DFT results

compound & case & functional & remark & result \\
\hline
densified amorphous SiO2 & reaction Si-O + H2 → Si-H + H-O of one molecule with one Si-O bond, at one 1.65 Å bond picked for a low product, with the attacked Si bonded to 4 O, and the leaving O to 2 Si at an angle of 124° to the bond, at the transition state & r2SCAN+rVV10 & the glass is a bond-switching model & Bader effective charge of the Si being attacked 3.20 e; atoms-in-molecules (AIM) net charge of the leaving oxygen -1.53 e; Bader charge on the attacking H atom of the molecule -0.52 e; transferred-H Bader charge 0.46 e \\
bare Cu(111) surface & C atom (in C6H14N; bonded to 3 H and C; one of 4 alike) of the adsorbed product of the step SiH3(NiPr2) → SiH3* + NiPr2*, adsorbate coverage of 1.14 per nm² & RPBE ΔSCF on r2SCAN+rVV10 geometries & not checked against measurements; the product may have lower forms & E_B(C 1s) + Φ(adsorbate-free surface) − E_B(C 1s, C bonded to 3 H and C in SiH3(NiPr2) gas) -1.34 eV \\